HSE predicts that Gd$_3$MoO$_7$ (011) (P2$_1$2$_1$2$_1$, No. 19) (a half-occupied layer of O termination above 2 O, O, 3 O, 2 Gd, Gd$_2$Mo$_2$, 2 Gd, 3 O, O, 2 O, 2 O and O, from the bulk band edges) has an ionization energy of 5.29 eV.